First-principles data

C13H16O4S2 in P21 / r2SCAN+rVV10 / average volume per atom: 9.6 Å³ per atom
Rb2CuPdF6 in I4/mmm / r2SCAN / average volume per atom: 14.8 Å³ per atom